| Compound | Symmetry | System | Functional | Remark | Result |
|---|---|---|---|---|---|
| CaZrIr<sub>2</sub>Al | I-4m2 | - | HSE12s | - | density of states within about 0.2 eV of the Fermi level 0.382 states/eV per atom; shear modulus (Hill average) 33.82 GPa; Young's modulus (Hill average) 93.33 GPa; elastic constant C11 150.8 GPa; elastic constant C12 112.4 GPa; elastic constant C13 108.6 GPa |
| Au6AgPd | Cmmm | - | MS-B86bl | - | density of states within about 0.2 eV of the Fermi level 0.327 states/eV per atom |
| ZrIrCuIn | F-43m | - | HSE06 | - | density of states within about 0.2 eV of the Fermi level 0.596 states/eV per atom; mean Fermi velocity 4.461 10⁵ m/s; shear modulus (Hill average) 47.29 GPa; Young's modulus (Hill average) 129.4 GPa; elastic constant C11 196.3 GPa; elastic constant C12 148.5 GPa |
| CuInBi | P63mc | on the lattice of AuInBi | HSE06 | - | density of states within about 0.2 eV of the Fermi level 0.426 states/eV per atom |
| TiAgAl<sub>6</sub> | P4/mmm | - | rSCAN | - | density of states within about 0.2 eV of the Fermi level 0.548 states/eV per atom |
| LaPt<sub>2</sub>Cd<sub>2</sub> | I4/mmm | at the lattice parameters of LaPt<sub>2</sub>Sn<sub>2</sub> | HSE06 | - | density of states within about 0.2 eV of the Fermi level 0.506 states/eV per atom |
| Lu<sub>2</sub>SbTe | R3m | - | LDA (VWN) | - | density of states within about 0.2 eV of the Fermi level 0.588 states/eV per atom; mean Fermi velocity 3.595 10⁵ m/s |
| TiMoPd | P4/nmm | - | HSE06 | - | density of states within about 0.2 eV of the Fermi level 0.461 states/eV per atom; shear modulus (Hill average) 81.87 GPa; Young's modulus (Hill average) 214.7 GPa; elastic constant C11 314.7 GPa; elastic constant C12 135.2 GPa; elastic constant C13 145.2 GPa |
| LaZr<sub>2</sub>Ir<sub>2</sub> | I4/mmm | - | PBEsol | - | density of states within about 0.2 eV of the Fermi level 0.726 states/eV per atom; shear modulus (Hill average) 32.97 GPa; Young's modulus (Hill average) 91.53 GPa; elastic constant C11 190.3 GPa; elastic constant C12 108.3 GPa; elastic constant C13 112.0 GPa |
| ScMnRhPt | F-43m | - | HSE06 | - | density of states within about 0.2 eV of the Fermi level 0.260 states/eV per atom; spin polarisation near the Fermi level 58.56 %; shear modulus (Hill average) 41.64 GPa; Young's modulus (Hill average) 114.6 GPa; elastic constant C11 171.4 GPa; elastic constant C12 146.8 GPa |
| SrRhFeB<sub>2</sub> | I-4m2 | - | r2SCAN | doubtful: a missing or small moment may come from starting with too little spin, or none | density of states within about 0.2 eV of the Fermi level 0.635 states/eV per atom |
| TaB<sub>4</sub> | P6<sub>3</sub>/mmc | - | r2SCAN | - | density of states within about 0.2 eV of the Fermi level 0.237 states/eV per atom |
| YZrAl<sub>6</sub> | P-6m2 | - | MGGAC | - | density of states within about 0.2 eV of the Fermi level 0.187 states/eV per atom |
| tetragonal TmAgTe2 | - | - | MGGAC | doubtful: the average over energy may be far from the value at the Fermi level itself, and can even change the other way | density of states within about 0.2 eV of the Fermi level 0.470 states/eV per atom; spin polarisation near the Fermi level -80.86 % |
| ordered InP<sub>0.25</sub>Sb<sub>0.75</sub> | R3m | (0001) biaxial strain, ε = -4.5% | optB86b-vdW | - | density of states within about 0.2 eV of the Fermi level 0.067 states/eV per atom |
| Y<sub>2</sub>PdSn | Amm2 | at the lattice parameters of Y<sub>2</sub>PdGe | PBEsol | - | density of states within about 0.2 eV of the Fermi level 0.594 states/eV per atom; mean Fermi velocity 3.134 10⁵ m/s; Drude plasma energy (mean over directions) 2.841 eV; resistivity times mean free path, ρλ (mean over directions) 23.68 10⁻¹⁶ Ω m² |